{"compound": "dimanganese trisulfate", "space_group": "C2/c", "method": "r²SCAN+U shifted to the HSE06 gap", "onset of direct absorption at 1 per μm [eV]": 2.99, "calculated onset above band gap [eV]": 0.15, "onset of direct absorption at 10 per μm [eV]": 3.19, "direct absorption at 589 nm [per μm]": 0.00, "efficiency of an ideal solar cell 0.5 μm thick by direct absorption [%]": 4.7}
{"compound": "CoGaAlO4", "space_group": "P4122", "method": "r²SCAN+U shifted to the HSE06 gap", "onset of direct absorption at 1 per μm [eV]": 4.81, "calculated onset above band gap [eV]": 0.64, "onset of direct absorption at 10 per μm [eV]": 5.05, "direct absorption at 589 nm [per μm]": 0.00, "efficiency of an ideal solar cell 0.5 μm thick by direct absorption [%]": 0.0}